First-principles data

Crystal  Case  Method  Remark  Surface formation energy [J/m2]
spinel HgCr2O4  (1 0 0) face  r2SCAN meta-GGA  may be polar  1.17